DFT results

Calculations on molybdenum in an interstitial position in m-hafnium oxide (net spin 0 μB at charge 0 and 1 μB at charge -1, in a metastable form at charge 0) with DFT (r2SCAN) (remark: a lower electronic state was found; the host also self-traps holes; from an extrapolated curve; such barriers missed their lab check, and real ones can be far lower) yield a Marcus hole-capture barrier, q = -1 of 1.75 eV.
With HISS, we obtain for a nitrogen-vacancy complex (N_Si–Vac_Si) in c-silicon (net spin 1 μB at charge 0 and 0 μB at charge -1) (remark: the spin is unsure; other motions may carry the capture; the carrier moves to other atoms on the way, and a lower barrier may exist; such barriers missed their lab check, and real ones can be far lower) a Marcus hole-capture barrier, q = -1 of 0.53 eV.